Calculated properties

## Ti5MoMn6, (001) film, about 12 Å thick ({110} on the underlying cubic axes)
DFT-r2SCAN results
remark: doubtful
electronic density of states near the Fermi level (within about 0.2 eV): 0.708 states/eV per atom
near-E_F spin polarization: -55.88 %
maximum spin magnetic moment on a single atom: 3.169 μB